DFT results

| formula | symmetry | functional | wavelength (dip in reflectance) [nm] | reflectance (dip in reflectance) [%] |
|---|---|---|---|---|
| Ca<sub>2</sub>PdCu<sub>3</sub>Sn<sub>4</sub> | P-4m2 | r²SCAN | 500 | 36 |
| Y<sub>5</sub>Rh<sub>4</sub>Zn | P4/mmm | r²SCAN | 470 | 35 |